| formula | space group | system | theory | ionization energy [eV] |
|---|---|---|---|---|
| Sr3Sc2O6 | I4/mmm | (101) surface | r2SCAN meta-GGA | 4.7 |